[GGA-PBEsol] RbBeP (space group P63/mmc): CBM effective mass = 0.33 m0
[r²SCAN] Ag2BaSiS4 (space group No. 121): CBM effective mass = 0.26 m0
[HSE06+D3(BJ)] In6Te3SeS2 (space group No. 1): CBM effective mass = 0.20 m0
[v2-sregTM] AlSc2YN4 (space group No. 65): CBM effective mass = 0.28 m0
[BEEF-vdW] ordered Rb0.8K0.2H (space group No. 166) (remark: doubtful): CBM effective mass = 0.52 m0
[r2SCAN+rVV10] ordered CuIn0.5Al0.5O2 (space group No. 12): CBM effective mass = 0.55 m0
[SG4] PdSrO3 (space group No. 182) (remark: doubtful): CBM effective mass = 2.19 m0
[GGA-PBEsol] Sc4SiO8 (space group C2/m): CBM effective mass = 2.34 m0